Cd2SeTe (R3m), (11-20) surface, 8.9 Å film | HSE06@PBE | E_vac − E_CBM 3.85 eV